| compound | space group | case | theory | remark | result |
|---|---|---|---|---|---|
| tetragonal GeO2 | - | K in an interstitial position | r2SCAN with HSE06 band edges | a lower state may be missing | most positive thermodynamically stable charge state 1 e; lowest stable charge state 0.00 e |
| gas-phase dissociative electron attachment e⁻ + NiMe2(tmeda) → NiMe(tmeda) + CH3⁻ | - | tmeda: tetramethylethylenediamine | r2SCAN-D4//ωB97X-D3(BJ) | not checked against measurements | 0 K thermochemical limit for the reaction 2.23 eV |
| indium gallium oxide (amorphous, 1 In per 1 Ga) | - | O atom (bonded to 2 In and 1 Ga; 3.99 Å from the defect) at an O vacancy (charge +2; the missing O was bonded to 2 In and 2 Ga; nearest metals Ga at 2.0 Å, Ga at 2.1 Å, In at 2.4 Å, In at 2.5 Å and Ga at 3.2 Å) | r2SCAN | such values missed their lab check; a learned potential made the glass | ¹⁷O quadrupolar coupling constant C_Q 4.21 MHz; asymmetry η_Q of the quadrupole coupling tensor 0.28 |
| bixbyite Y2O3 | - | Hf at the Y position, charge 0, spin 1/2, on the Y site with 6 O at a mean 2.28 Å, about C1 symmetry, nucleus: O with 1 Hf at 2.06 Å and 3 Y at 2.30 to 2.37 Å, 2.37 Å from the atom with the most spin | r2SCAN on HSE06 geometries | in a test radical the isotropic part was over 25% off the all-electron value | isotropic hyperfine interaction with the oxygen-17 nucleus -18.8 MHz; uniaxial hyperfine constant b of the oxygen-17 nucleus (A∥ = a + 2b) -3.02 MHz |
| indium zinc oxide (amorphous, 5 In per 1 Zn) | - | O atom (neighbours In at 2.11 Å (which has 5 O), In at 2.14 Å (5 O), In at 2.20 Å (5 O); 3.22 Å from the defect) at an O vacancy (charge +2; the missing O was bonded to 3 In; nearest metals In at 2.3 Å, In at 2.5 Å, In at 3.0 Å, In at 3.6 Å and In at 3.7 Å) | r2SCAN with a full core hole | such values missed their lab check; a learned potential made the glass; includes a lasting rearrangement of the glass | shift in the O K-edge absorption threshold with respect to the same atom without the defect -0.59 eV; defect-induced shift of the same atom's O K-edge absorption centroid 0.31 eV |
| rearranged form of bare β-Si3N4(0001) | - | recoil ejection of Si from the surface, kick along the outward normal to the Si atom, which has 3 Si-N bonds to the surface and lies 0.66 Å below the highest atom, 1.50 nm² cell at 0 K | PBEsol on r2SCAN geometries | not checked against measurements | energy cost of removing a neutral silicon atom with all atomic positions fixed 13.82 eV |
| reaction Ni(CH2CHCH2)(Cp)* → Ni(CH2CHCH)(Cp)* + H* on Ni-terminated δ-Ni2Si(100) (axes b < a < c) precovered with 2.9 N(CH3)2 per nm² | - | periodic surface cell of 1.05 square nanometres | harmonic transition-state theory on optB88-vdW//rev-vdW-DF2 | the same calculation in rev-vdW-DF2 missed its lab check on clean surfaces' barriers; the layer rearranges into a higher form than its reference, and a lower one may exist; an adsorbate's ring lies on the surface, and has nearly left its metal; the surface itself rearranges; may be too fast, as any rise to the separated fragments isn't counted | log10 k_fwd (s⁻¹) at 200 °C 6.6; log10 k_fwd (s⁻¹) at 300 °C 7.8; log10 k_fwd (s⁻¹) at 400 °C 8.6 |
| TaN | P-62m | Hf on Ta's site, the lowest of the inequivalent sites | PBEsol on r2SCAN geometries | not checked against measurements; may not be converged with the cell's size | defect formation energy of dissolved Hf, chemical potentials fixed by bulk Hf and bulk Ta -1.39 eV |
| amorphous In-Ga-Zn-O (In:Ga:Zn = 3:2:1) | - | O atom (bonded to 2 Ga and 1 Zn; 3.59 Å from the defect) at interstitial H (charge -1; as a hydroxyl; nearest metals In at 2.5 Å, In at 2.6 Å, Ga at 2.6 Å, In at 2.6 Å and In at 2.8 Å) | r2SCAN | not checked against measurements; a learned potential made the glass; it may ionize in a larger cell; metals trap two of the electrons, and in HSE06 such forms are almost never as stable as charge +1; without the cell's charged background, about 0.2 eV higher per unit of positive charge; with the core hole its sign may differ | initial-state chemical shift of the O 1s binding energy from its mean in the defect-free film 0.27 eV; defect-induced initial-state shift in the O 1s binding energy of the same atom -0.03 eV |
| amorphous In-Ga-Zn-O (In:Ga:Zn = 2:1:3) | - | In atom (bonded to 6 O; 3.45 Å from the defect) at an O vacancy holding one H (charge +1; as H on metal; the missing O was bonded to 3 In and 1 Zn; nearest metals In at 2.0 Å, Zn at 2.3 Å, In at 2.4 Å, In at 2.5 Å and Zn at 2.8 Å) | HSE06 on r2SCAN geometries | such values missed their lab check, which had only other elements; a learned potential made the glass | ¹¹⁵In quadrupolar coupling constant C_Q -239 MHz |
| SiH2I2(ads) → SiHI2(ads) + H(ads) on TaSi2(10-12) (Si termination, Br precoverage 7.9 nm⁻²) | - | periodic surface cell of 1.53 square nanometres | optB88-vdW//rev-vdW-DF2 | the same calculation in rev-vdW-DF2 missed its lab check on clean surfaces' barriers; the surface itself rearranges; an adsorbed state may be short-lived; it may split as it lands; the layer has a lower arrangement that the search missed; the layer rearranges into a higher form than its reference, and a lower one may exist; may include a further rebuilding of the surface; the barrier may be far too high, as the top wasn't joined to the reactant; no saddle, as the path falls straight to the products | energy barrier of the proposed pathway from the adsorbed reactant 2.37 eV |
| ZnSe (zinc selenide) | - | vacancy–N complex (V_Se–N_Se), ground-state configuration in each charge state | DD-r2SCAN | not checked against measurements | charge-state -1 relaxation volume, Fermi level pinned to the valence band edge -52.6 Å3; relaxation volume (charge state -1, electron reservoir at the CBM) -63.8 Å3; minimum dE_f/dε over defect orientations for biaxial tensile strain in the (001) plane, q = -1, E_F at the VBM 150 meV/%; biaxial strain coefficient of the defect formation energy ((001) plane, tensile positive), highest value over all orientations, charge state -1, Fermi energy at the valence-band edge 196 meV/%; rate of change of the formation energy with uniaxial-stress tensile strain along [110], q = -1, Fermi energy at the valence band edge, lowest value over orientations 38 meV/%; max. dE_f/dε over orientations (uniaxial stress ∥ [110], tensile ε > 0, q = -1, E_F = E_VBM) 127 meV/% |
| O vacancy near the interface of SiO2 on Si3N4 (model 2) | - | a-SiO2 side, 4.2 Å from interface 1, site with 2 Si nearest neighbors, Fermi level at the valence band maximum of a-Si3N4, O2 molecule reference | HISS | one site in one model; not checked against measurements | E_f (q = +2) 6.03 eV; E_f (q = +1) 7.65 eV; E_f (q = 0) 5.82 eV |
| α-cristobalite SiO2(101) at a surface fluorine density of 4.9 nm⁻² | - | ligand transfer F* + HCOOH → HCOO* + HF, which hands HCOO to a top Si atom (originally bonded to 3 O and 1 F), in-plane supercell area: 1.63 nm2 | rev-vdW-DF2//r2SCAN+rVV10 | not checked against measurements | adsorption energy before reaction (negative if bound) -0.35 eV; overall reaction energy, separated reactants to separated products 0.55 eV; ΔE from separated reactants to adsorbed products, prior to desorption 0.13 eV; desorption energy of the gaseous reaction product 0.41 eV |
| Re | P6_3/mmc | free-standing [2-1-10] NW (diameter 0.97 nm), 14 atoms/cell, 300 K, I ∥ wire axis | RPBE on rescaled r2SCAN geometries | not checked against measurements | Sharvin conductance 13.1 G₀; ballistic conductance per unit cross-sectional area 1.34 ×10¹⁵ S/m²; ballistic conductance per unit area relative to bulk 1.21; fraction of bulk conductivity at the same constant scattering time 1.12 |
| indium zinc oxide (amorphous, 1 In per 2 Zn) | - | Zn atom (bonded to 4 O; 3.75 Å from the defect) at an O vacancy holding one H (charge -1; as H on metal; the missing O was bonded to 1 In and 3 Zn; nearest metals Zn at 1.9 Å, Zn at 2.1 Å, In at 2.3 Å, Zn at 2.4 Å and Zn at 2.8 Å) | LAK on r2SCAN geometries | such values missed their lab check; a learned potential made the glass; it may ionize in a larger cell; metals trap two of the electrons, and in HSE06 such forms are almost never as stable as charge +1 | ⁶⁷Zn NQCC (C_Q) -15.3 MHz |
| polar orthorhombic (Pca21) ZrO2 with N on 1.56% of the anion sites and H on 1.56% of the anion sites | - | stress-free, Zr32O62NH cell, lowest unconstrained path found for polarization reversal in 32 formula units | r2SCAN | not checked against measurements; its saddle is one of uniform reversal | ferroelectric switching barrier 37.3 meV per formula unit |
| vitreous Y2Si2O7 | - | reaction Si-O + NH3 → Si-NH2 + H-O of one molecule with one Si-O bond, representative scissile bond of 1.67 Å, attacked Si center 4-fold coordinated by O, departing O 2-fold by Si with a bond angle of 123° | transition-state theory on r2SCAN+rVV10 | not checked against measurements; a learned potential made the glass; other bonds change too; the search is unsure in glasses with a metal; includes the molecule's move from another atom, where it may react more easily; rough, as the saddle's unstable mode wasn't resolved; no tunnelling or back reaction | log10 rate coefficient (s⁻¹, molecule already at the bond, 400 °C) 8.8; log10 rate coefficient (s⁻¹, molecule already at the bond, 900 °C) 10.6 |
| WC | P-6m2 | WC-type structure, in shear on (11-20) along [0001], other stresses relaxed | r2SCAN | - | effective elastic constant of the slowest sound wave at shear strain γ = 17.5% 20.9 GPa |
| HfSiO4 | I4_1/amd | vacancy–F complex (V_O–F_O), charge 0, spin 1/2, about Cs symmetry, nucleus: Hf with 6 O at 2.09 to 2.26 Å and 1 F at 2.27 Å, 3.05 Å from the atom with the most spin | DD-PBE0 on HSE06 geometries | this charge is never the stable one | spin density integrated over the atom's Voronoi cell 0.171 electrons |
| hydroxylated monoclinic HfO2(001), with 7.6 bridging OH per nm², then modified (OH replaced by Br: 3.8 per nm²) | - | recoil ejection of HfBr from the surface, kick along the outward normal to the group HfBr as a whole with ligands that it shared with its neighbours, which has 5 Hf-O and 1 Br-Hf bonds to the surface and whose Hf lies 2.60 Å below the highest atom, 1.06 nm² cell at 0 K, one trajectory after a recoil of 11.91 eV | r2SCAN molecular dynamics | may be off, as the trajectory didn't conserve energy well | polar emission angle of HfBrO(OH) on clearing the surface 50 degrees; in-plane translational energy of HfBrO(OH) on leaving the surface 0.58 eV; internal kinetic energy of HfBrO(OH) at the moment of escape 0.56 eV; kinetic energy of the substrate when the HfBrO(OH) group clears the surface 3.32 eV; maximum atomic displacement in the slab as the HfBrO(OH) clears the surface 3.66 Å |
| substitutional C on the Si site near the SiO2/4H-SiC(1-100) interface | - | 0.3 Å from interface 1 in a-SiO2, coordinated by 1 C and 3 O | HSE06 | one site in one model; one charge is only metastable; this method missed its lab check; includes rebonding | configuration coordinate displacement ΔQ for the +2/0 transition 4.0 amu^½ Å |
| As2Se3 | C2/m | vanadium at the As position, 4i site, CN = 6 (Se), d_avg = 2.68 Å, optimal growth limit for incorporation, with μ_V − μ_V(elemental) = -2.25 eV and μ_As − μ_As(elemental) = 0 eV | r2SCAN+rVV10 with HSE06 band edges | not checked against measurements | formation energy (charge +2, Fermi level at VBM) -0.17 eV; formation energy (charge +1, Fermi level at VBM) -0.18 eV; formation energy (charge 0, Fermi level at VBM) 0.03 eV; formation energy (charge -1, Fermi level at VBM) 0.83 eV; formation energy (charge -2, Fermi level at VBM) 1.84 eV; formation energy (charge -3, Fermi level at VBM) 2.86 eV |
| bare Mo(110) | - | band of the rock of CH3 bonded to three Mo (the higher in wavenumber of 2 such; one mode per cell) at the reacting site after the step GaMe3 → GaMe2* + Me*, 1.1 nm² cell | PBEsol | not checked against measurements; the product may have lower forms | per-cell infrared absorption intensity for light polarized normal to the surface 0.0 km/mol |